* (101) surface of α-cristobalite SiO2 with 4.9 Q³ silanols/nm², band of the O-H stretch of hydrogen-bonded OH bonded to Hf (mixed with the O-H stretch of weakly hydrogen-bonded OH bonded to Si; one mode per cell) at the reacting site after the step O-HfBr3* + H2O → O-HfBr2(OH)* + HBr (earlier: HfBr4 binds at O-H and loses Br as HBr), supercell cross-section 1.6 nm²: r2SCAN+rVV10 (remark: such values missed their lab check in r2SCAN+rVV10; the product may have lower forms; rough for a hydrogen-bonded group) anharmonic wavenumber (Morse estimate) 3430 cm-1
* monoclinic ZrO2 (P21/c), Cl on O's site next to N on O's site, charge -1, spin 1/2, on the O site with 4 Zr at a mean 2.21 Å and the O site with 3 Zr at a mean 2.09 Å, about C1 symmetry, nucleus: Zr with 7 O at 2.06 to 2.28 Å, 3.11 Å from the atom with the most spin: PBEsol on HSE06 geometries net spin on the atom (in its Voronoi cell) 0.158 electrons